## acetylacetone (enol) adsorbed on bare β-Mo2N(001), coverage 0.69 per nm², intact
rev-vdW-DF2 results
remark: the surface is metastable, as it has a lower form
shortest bond from adsorbate O to surface Mo: 2.08 Å